DFT results

With MACE-MPA-0 (machine-learned potential), we obtain for NiInCu2 (space group I-4m2) (on the lattice of NiAgCu2) a lowest zone-center optical phonon frequency (negative if imaginary) of 113.2 cm^-1.